At the r2SCAN+rVV10 level, a-Ge<sub>50</sub>Se<sub>39</sub>Sb<sub>11</sub> (remark: a learned potential made the glass; this method failed its lab check; its conductivities tend to be low) shows an AF thermal conductivity at 600 K of 0.207 W/m·K.
According to r2SCAN+rVV10, amorphous Si25Te40Se35 (remark: a learned potential made the glass; this method failed its lab check; its conductivities tend to be low) has an AF thermal conductivity at 600 K of 0.120 W/m·K.
At the r2SCAN+rVV10 level, a-Te<sub>36</sub>Sb<sub>27</sub>As<sub>22</sub>Sn<sub>15</sub> (remark: a learned potential made the glass; this method failed its lab check; its conductivities tend to be low) shows an AF thermal conductivity at 600 K of 0.168 W/m·K.
According to r2SCAN+rVV10, a-La<sub>2</sub>O<sub>3</sub>-Y<sub>2</sub>O<sub>3</sub> (39 mol% Y<sub>2</sub>O<sub>3</sub>, balance La<sub>2</sub>O<sub>3</sub>) (remark: a learned potential made the glass; this method failed its lab check; its conductivities tend to be low) has an AF thermal conductivity at 600 K of 0.808 W/m·K.
At the r2SCAN+rVV10 level, a-Hf<sub>0.74</sub>Si<sub>0.26</sub>O<sub>1.69</sub>N<sub>0.21</sub> (remark: a learned potential made the glass; this method failed its lab check; its conductivities tend to be low) shows an AF thermal conductivity at 600 K of 0.817 W/m·K.
According to r2SCAN+rVV10, amorphous Ge25Sb14Se55Te6 (remark: a learned potential made the glass; this method failed its lab check; its conductivities tend to be low) has an AF thermal conductivity at 600 K of 0.158 W/m·K.
At the r2SCAN+rVV10 level, amorphous Al<sub>2</sub>O<sub>3</sub>-doped ZnO (19.8 mol% Al<sub>2</sub>O<sub>3</sub>) (remark: a learned potential made the glass; this method failed its lab check; its conductivities tend to be low) shows an AF thermal conductivity at 600 K of 0.877 W/m·K.
At the r2SCAN+rVV10 level, a-In<sub>0.77</sub>Sn<sub>0.23</sub>O<sub>1.615</sub> (remark: a learned potential made the glass; this method failed its lab check; its conductivities tend to be low) shows an AF thermal conductivity at 600 K of 0.872 W/m·K.
According to r2SCAN+rVV10, amorphous Si60Zn40 oxide (remark: a learned potential made the glass; this method failed its lab check; its conductivities tend to be low) has an AF thermal conductivity at 100 K of 0.387 W/m·K, an AF thermal conductivity at 150 K of 0.507 W/m·K, an AF thermal conductivity at 200 K of 0.589 W/m·K, an AF thermal conductivity at 250 K of 0.648 W/m·K, an AF thermal conductivity at 400 K of 0.753 W/m·K and an AF thermal conductivity at 500 K of 0.792 W/m·K.
According to r2SCAN+rVV10, amorphous Si43N27C21H9 at 2.811 g/cm³ (remark: a learned potential made the glass; this method failed its lab check; its conductivities tend to be low) has an AF thermal conductivity at 600 K of 1.66 W/m·K.
At the r2SCAN+rVV10 level, a-In<sub>0.61</sub>Zn<sub>0.3</sub>Sn<sub>0.09</sub>O<sub>1.395</sub> (remark: a learned potential made the glass; this method failed its lab check; its conductivities tend to be low) shows an AF thermal conductivity at 600 K of 0.899 W/m·K.
According to r2SCAN+rVV10, a-Ge<sub>35</sub>As<sub>33</sub>Se<sub>32</sub> (remark: a learned potential made the glass; this method failed its lab check; its conductivities tend to be low) has an AF thermal conductivity at 100 K of 0.172 W/m·K, an AF thermal conductivity at 150 K of 0.185 W/m·K, an AF thermal conductivity at 200 K of 0.191 W/m·K, an AF thermal conductivity at 250 K of 0.194 W/m·K, an AF thermal conductivity at 400 K of 0.197 W/m·K and an AF thermal conductivity at 500 K of 0.198 W/m·K.
At the r2SCAN+rVV10 level, a-Ge<sub>35</sub>S<sub>35</sub>Te<sub>30</sub> (remark: a learned potential made the glass; this method failed its lab check; its conductivities tend to be low) shows an AF thermal conductivity at 600 K of 0.154 W/m·K.
At the r2SCAN+rVV10 level, a-Si<sub>0.19</sub>B<sub>0.17</sub>C<sub>0.64</sub> (ρ = 2.982 g/cm³) (remark: a learned potential made the glass; this method failed its lab check; its conductivities tend to be low) shows an AF thermal conductivity at 100 K of 0.466 W/m·K, an AF thermal conductivity at 150 K of 0.802 W/m·K, an AF thermal conductivity at 200 K of 1.09 W/m·K, an AF thermal conductivity at 250 K of 1.31 W/m·K, an AF thermal conductivity at 400 K of 1.73 W/m·K and an AF thermal conductivity at 500 K of 1.87 W/m·K.
According to r2SCAN+rVV10, a-Al<sub>2</sub>O<sub>3</sub>-P<sub>2</sub>O<sub>5</sub>-SiO<sub>2</sub>-La<sub>2</sub>O<sub>3</sub> (23 mol% SiO<sub>2</sub>, 21.2 mol% P<sub>2</sub>O<sub>5</sub> and 6.2 mol% La<sub>2</sub>O<sub>3</sub>, balance Al<sub>2</sub>O<sub>3</sub>) (remark: a learned potential made the glass; this method failed its lab check; its conductivities tend to be low) has an AF thermal conductivity at 600 K of 1.11 W/m·K.
At the r2SCAN+rVV10 level, a-Te<sub>42</sub>As<sub>31</sub>Ge<sub>27</sub> (remark: a learned potential made the glass; this method failed its lab check; its conductivities tend to be low) shows an AF thermal conductivity at 100 K of 0.131 W/m·K, an AF thermal conductivity at 150 K of 0.137 W/m·K, an AF thermal conductivity at 200 K of 0.140 W/m·K, an AF thermal conductivity at 250 K of 0.141 W/m·K, an AF thermal conductivity at 400 K of 0.143 W/m·K and an AF thermal conductivity at 500 K of 0.143 W/m·K.